Computed values

SiH2I2 on GaN(0001) with 75% of top Ga sites capped by OH and 25% by H2O, coverage 0.95 per nm², reacted: split into SiOH3I (with OH from the surface, unbound) and I (on Ga), 1 I-Si bond opened; rev-vdW-DF2//r2SCAN+rVV10 (remark: not checked against measurements; the slab has an unscreened polarization field; the surface is metastable, as it has a lower form; other products may be lower); adsorption energy with surface reaction, referenced to the gas-phase molecule (exothermic negative) -1.55 eV
4H-SiC, defect pair of a silicon-on-carbon antisite and magnesium at the silicon position, 4H polytype, charge +3, spin 1/2, on the quasi-cubic site of C and the quasi-cubic site of Si, about Cs symmetry, nucleus: C with 4 Si at 1.83 to 1.89 Å, 1.83 Å from the atom with the most spin, mean of 2 alike; PBEsol on HSE06 geometries; A_iso(¹³C) 9.54 MHz; dipolar part of the ¹³C hyperfine interaction, (A∥ − A_iso)/2 4.61 MHz; net unpaired spin inside the atomic Voronoi polyhedron 0.046 electrons
ZnInGaO4 in R3m, iron at the indium position, orientationally averaged, ordered configuration, +1 charge state with 4 unpaired electrons, without scattering by free carriers; PBEsol (partly with r2SCAN force constants) + T-matrix and Boltzmann transport (remark: the same calculation in r2SCAN missed its lab check on dopants that give free carriers; the defect's scattering is probably a little low; leaves out scattering by the defect's spin or reorientation; the change in the bonds probably reaches beyond the atoms calculated; the real, disordered material conducts heat much less well); k_L (300 K, defect conc. 1e17 cm⁻³) 22.7 W/m·K; κ_lat(300 K) at a defect concentration of 1×10¹⁸ cm⁻³ 22.6 W/m·K; lattice thermal conductivity at 300 K for a defect concentration of 1 × 10¹⁹ cm⁻³ 21.8 W/m·K; 300 K lattice thermal conductivity at a defect density of 1E20 cm-3 17.2 W/m·K; lattice part of the thermal conductivity at 300 K with 1 × 10²¹ defects per cm³ 8.96 W/m·K
wurtzite Zn0.67Mg0.33O(0001) film sandwiched between Ti-terminated TiC(111) electrodes under short-circuit conditions, 8 cation planes thick, ordered alloy with zigzag chains of the rarer cation, rock-salt TiC strained to fit the film, single domain, at the interface that the polarization points away from; r2SCAN+rVV10 (remark: not checked against measurements; the electrode is strained by up to 6.1%; an interface reacted); vertical distance between the outermost film cations and the electrode's surface plane 2.65 angstrom; buckling of the first electrode layer 0.00 angstrom; QTAIM charge per unit area on the closer half of the electrode 4.79 e/nm²; average Bader charge of the film's outermost O atoms -1.41 e; greatest out-of-plane protrusion of the film's O atoms past its interfacial cation layer 0.68 angstrom
In2O3 in non-crystalline form, reaction In-O + H2 → In-H + H-O of one molecule with one In-O bond, typical-bond average, N = 3; PBE0-D3(BJ) on r2SCAN+rVV10 geometries (remark: barely checked against measurements; a learned potential made the glass; probably about 0.2 eV too low, to judge by coupled cluster on molecules; the search is unsure in glasses with a metal; reducing the cations instead may be far more favourable); energy of the activated complex relative to the free gas and the bare glass 1.72 eV
Ni(CO)4* on NiSi2(111) (Si-terminated) with 15.6 Ni per nm² pre-adsorbed, in-plane cell area 1.15 nm²; rev-vdW-DF2 (remark: this method missed its lab check on clean surfaces; an adsorbed state may be short-lived; it may split as it lands; it binds differently on the clean surface); change in adsorbate binding energy from the clean surface (positive = weakened, negative = strengthened) -0.77 eV
Si2Cl6* on Mo3Si(110) (Si-terminated) with 14.8 F per nm² pre-adsorbed, in-plane cell area 1.35 nm²; RPBE//rev-vdW-DF2 (remark: the same calculation in rev-vdW-DF2 missed its lab check on clean surfaces; the surface itself rearranges; the layer rearranges into a lower form than its reference; may include a further rebuilding of the surface; it binds differently on the clean surface); change in adsorbate binding energy from the clean surface (positive = weakened, negative = strengthened) -0.70 eV
hydroxylated wz-ZnO(0001) with 5.6 bridging OH per nm², reaction OH* + H2O2 → OOH* + H2O (surface group's replacement), A = 1.08 nm² per surface cell; RPBE//r2SCAN+rVV10 (remark: not checked against measurements; the polar slab has an unscreened field; the product isn't quite the equation's); reaction energy from separated reactants to separated products -0.51 eV; pre-desorption reaction energy, from separated reactants to adsorbed products -0.93 eV; E_des of the gaseous product 0.42 eV
β-Ga2O3 in C2/m, defect pair of an oxygen vacancy and tin at the gallium position, on an Ga site with 6 O neighbours (mean 2.00 Å) and an O site with 4 Ga neighbours (mean 2.01 Å), total moment 1 μB at q = +2 and 0 μB at q = +1, metastable geometry at q = +2 and +1; HISS (remark: one charge is never the lowest (negative U); the pair isn't bound at some charges); mass-weighted displacement ΔQ between charge states +2 and +1 4.22 amu^½ Å; largest atomic displacement between the +2 and +1 charge states 0.33 angstrom
gaseous GeCl3(acac), name: (acetylacetonato)trichlorogermane; G0W0@ωB97X-D3(BJ)//ωB97X-D3(BJ); electron binding energy of occupied level 13, numbered downward from the highest with degenerate levels taken together 15.1 eV; electron binding energy of occupied level 14, numbered downward from the highest with degenerate levels taken together 15.7 eV; electron binding energy of occupied level 15, numbered downward from the highest with degenerate levels taken together 15.8 eV; electron binding energy of occupied level 16, numbered downward from the highest with degenerate levels taken together 16.2 eV; electron binding energy of occupied level 17, numbered downward from the highest with degenerate levels taken together 16.6 eV; electron binding energy of occupied level 18, numbered downward from the highest with degenerate levels taken together 17.4 eV
(110) face of InAs with no adsorbed species, recoil ejection of As from the surface, 6.863 eV primary knock-on atom As in the topmost position, 3 As–In bonds to the slab, directed along the normal toward vacuum, 1.57 nm² cell, 0 K, one simulation; r2SCAN molecular dynamics; restoring force on the arsenic atom at t = 13.93 fs 2.41 eV/Å; restoring force on the arsenic atom at t = 25.8 fs 3.15 eV/Å; restoring force on the arsenic atom at t = 42.39 fs 2.68 eV/Å; restoring force on the arsenic atom at t = 62.58 fs 1.46 eV/Å; restoring force on the arsenic atom at t = 86.14 fs 1.07 eV/Å; restoring force on the arsenic atom at t = 112.88 fs 0.60 eV/Å
Ir(100) with adsorbed cyclo-CCCH2CH2CCH(O)CH2CH2; rev-vdW-DF2 (remark: this method missed its lab check); formation energy E_f with respect to gaseous H2O, CH4 and H2 6.08 eV
shorted KNbO3-based FeCAP (P4mm phase, (001) orientation) with V(001) electrodes, 17 cation planes thick, ending in KO, bcc V strained to fit the film, started as one domain, polarity named as it started, at the interface that the polarization points away from; r2SCAN+rVV10 (remark: not checked against measurements; the electrode is strained by up to 5.8%; the film split into two opposed domains, so its polarization and field are only means); vertical distance between the outermost film cations and the electrode's surface plane 2.46 angstrom; buckling of the first electrode layer 0.56 angstrom; QTAIM charge per unit area on the closer half of the electrode 3.09 e/nm²; average Bader charge of the film's outermost O atoms -1.21 e; greatest out-of-plane protrusion of the film's O atoms past its interfacial cation layer 0.42 angstrom
zincblende BP, copper at the boron position, q = -2, without phonon-carrier scattering; HSE06 (partly with r2SCAN force constants) + T-matrix and Boltzmann transport (remark: the same calculation in r2SCAN missed its lab check on dopants that give free carriers; from a small supercell, whose images affect the defect strongly); defect concentration for a 10% reduction in lattice thermal conductivity at 300 K 1.3e+18 per cm³; defect concentration for a 50% reduction in lattice thermal conductivity at 300 K 3e+19 per cm³
Sb_Se point defect in suspended monolayer GaSe; rev-vdW-DF2 (remark: such values missed their lab check); E(+/0) - E_VBM 0.02 eV; E_CBM - E(+/0) 1.84 eV; (+1/0) charge transition level relative to the vacuum level -5.99 eV; E(0/-) - E_VBM 0.73 eV; E_CBM - E(0/-) 1.13 eV; (0/-1) charge transition level relative to the vacuum level -5.29 eV
interstitial H in amorphous In-Ga-Zn oxide (In:Ga:Zn = 1:4:1), 174-atom sample no. 6; HISS + transition-state theory with r2SCAN prefactors (remark: a learned potential made the glass; the activation energy is too high, to judge by measurements); diffusion activation energy of the defect (charge state +1, 100–400 °C) 1.36 eV; log D_0 (base 10, D_0 in cm²/s) from the Arrhenius relation D = D_0 exp(-E_a/kT), q = +1, 100 to 400 °C -1.3
the reaction NH* + O* → OH* + N* on Al/Cu-terminated θ-CuAl2(101); harmonic transition-state theory on r2SCAN+rVV10//rev-vdW-DF2 (remark: the same calculation in rev-vdW-DF2 missed its lab check on barriers); log10 of the site-normalized forward rate constant in s⁻¹ at unit coverages, 200 °C -1.3; log10 of the site-normalized forward rate constant in s⁻¹ at unit coverages, 300 °C 1.2; log10 of the site-normalized forward rate constant in s⁻¹ at unit coverages, 400 °C 3.0
bare Ru(0001) slab, Ru atom (in C14H18Ru; bonded to H and 6 C, and to 3 Ru of the surface) of reacted Ru(EtCp)2 (rearranged), at a coverage of 0.99/nm²; RPBE ΔSCF on r2SCAN+rVV10 geometries (remark: not checked against measurements; other products may be lower; less sure for a transition metal in a compound); core-level Ru 3d5/2 binding-energy shift (relative to Ru bonded to 10 C in gaseous Ru(EtCp)2, after adding the adsorbate-free surface's work function) -0.49 eV
anatase TiO2 in I41/amd, Al on Ti's site, net spin 1 μB at charge 0 and 0 μB at charge -1; DD-r2SCAN (remark: the same atoms are lower as another defect; from an extrapolated curve; such barriers missed their lab check, and real ones can be far lower); Marcus barrier for electron capture in charge state 0 0.46 eV
GaAs in F-43m, Ni on Ga's site at the Ga core of the 30° Shockley partial, Burgers vector 1/6⟨112⟩, line along ⟨110⟩, glide plane (111), core structure: glide set, with its core atoms paired along the line, one defect per 16.0 Å of line; DFT-r2SCAN (remark: not checked against measurements); charge transition level ε(0/-1) in the bulk, relative to the VBM 0.29 eV
hydroxylated (-111) surface of monoclinic HfO2, with 2.3 terminal and 2.3 bridging OH per square nanometre, ordered monolayer of the silanetriol C4H12O3Si (O-H* + R-Si(OH)3 → O-Si(OH)2R* + H2O, R = butyl); optB88-vdW on rev-vdW-DF2 geometries (remark: not checked against measurements; the silanes aren't cross-linked; a small difference, which magnifies errors; at one density or more, protons moved, so the layer isn't quite the equation's product; at one density or more, includes a rearrangement of the surface); ΔE per added molecule (2.29 → 4.58 molecules/nm², ΔE < 0 favorable) -1.2 eV
OH-terminated α-cristobalite SiO2(101) with 4.9 single Si-OH groups per nm², band of the bend of OH bonded to Si (the higher in wavenumber of 2 such; one mode per cell) at the reacting site after the step O-H* + Hf(OMe)4 → O-Hf(OMe)3* + MeOH, in-plane cell area of 1.6 nm²; DFT-PBEsol (remark: not checked against measurements; the product may have lower forms); integrated IR absorption intensity per cell, polarised along the surface normal 3.8 km/mol
AlN, lithium at the aluminum position, charge 0, spin 1, about Cs symmetry, nucleus: Li with 4 N at 1.90 to 2.29 Å, part of the defect, 2.2 Å from the atom with the most spin; DD-PBE0 on HSE06 geometries; a_iso(⁷Li) -8.51 MHz; lithium-7 axial hyperfine parameter (A∥ − a_iso)/2 -1.46 MHz; e²qQ/h for ⁷Li 0.43 MHz; net unpaired spin inside the atomic Voronoi polyhedron 0.061 electrons
Cl/W(110), Cl at its most stable site, 1.8 atoms/nm²; BEEF-vdW on rescaled rev-vdW-DF2 geometries (remark: the same calculation in rev-vdW-DF2 missed its lab check on pure metals); E_ads (Cl, ref. HCl − ½ H2 gas), negative if exothermic -1.76 eV
6-atom In cluster on β-Si3N4(10-10) with 4.5 NH2 and 4.5 NH per nm², adsorption only, no surface reaction; DFT-PBEsol (remark: the same calculation in r2SCAN+rVV10 missed its lab check; the flat form may be barely stable, or a saddle; the flat form isn't level); ΔE(upright or heaped − flat-lying) -1.33 eV
extra F atom at an interstitial site in an amorphous ZrO2 stack between TiN(001) electrodes, O-enriched by 5.2 per nm², 2.4 Å from the terminating plane of the electrode at interface 1, density per area 8.6×10¹³ cm⁻²; DFT-r2SCAN (remark: one site in one model; only metastable here); electron transfer to the electrode from the defect (QTAIM/Bader), number of electrons -0.41; d(F–Zr), shortest bond of the F atom 1.920 angstrom; Bader partial charge of F -0.74 e
Y,V-codoped polar orthorhombic ZrO2 (Pca2₁) with 6.25% Y and 6.25% V on the cation sites, σ = 0, Zr28Y2V2O64 SQS (one configuration), homogeneous P reversal through P4_2/nmc; DFT-PBEsol (remark: the same calculation in r2SCAN+rVV10 missed its lab check; probably an upper bound; real films switch at far lower fields); intrinsic switching field from the maximum slope of the energy path, forward 9.7 MV/cm; intrinsic coercive field from the maximum slope of the switching path, backward 10.2 MV/cm
OsAl in Pm-3m, migration of the phosphorus interstitial; r2SCAN + harmonic transition-state theory (remark: not checked against measurements; most of the impurity would be trapped at vacancies, so a measured diffusivity would be lower); log10 diffusivity (m²/s, T = 100 °C) -13.5; log10 diffusivity (m²/s, T = 400 °C) -10.2; log10 diffusivity (m²/s, T = 800 °C) -8.7; activation energy for diffusion from the Arrhenius slope at 400 °C 0.55 eV; log₁₀[D₀/(m² s⁻¹)] at 400 °C -6.1
amorphous 2:1:2 indium-gallium-zinc oxide, O atom (bonded to 1 In, 1 Ga and 2 Zn; 3.87 Å from the defect) at an O vacancy holding one H (charge -1; as H on metal; the missing O was bonded to 1 In, 1 Ga and 1 Zn; nearest metals Ga at 1.8 Å, Zn at 1.9 Å, Zn at 2.5 Å, In at 2.7 Å and Ga at 3.6 Å); HSE06 on r2SCAN geometries (remark: such values missed their lab check; a learned potential made the glass; it may ionize in a larger cell; metals trap two of the electrons, and in HSE06 such forms are almost never as stable as charge +1); ¹⁷O NMR quadrupolar coupling parameter C_Q 1.68 MHz
the aqueous cleavage of the Si-Si bond of SiH3-SiH3 (a cluster model of silicon) by water, no further explicit waters, etchant at 1 mol/L, direct path with no adduct; ωB97M-V/C-PCM//B3LYP-D4 (remark: this method missed its lab check); activation free energy at 25 °C (largest rise from the reactants or any earlier minimum) 177.0 kJ/mol; log₁₀(k_TST/s⁻¹) per bond (pure H₂O, 25 °C) -18.2
gas-phase dissociation NbCl4(NHtBu)⁻ → NbCl3(NHtBu)⁻ + Cl; ωB97M-V//ωB97X-D3(BJ) (remark: not checked against measurements); energy of dissociation at 0 K 3.98 eV
rhombohedral LaAlO3 in R-3c, Ca on La's site next to interstitial H, in its lowest form at each charge; DFT-HSE06 (remark: rough, as the host's stress is far from linear; not checked against measurements); pressure coefficient of ε(+1/0) − E_V -5 meV/GPa; pressure coefficient of E_C − ε(+1/0) -4 meV/GPa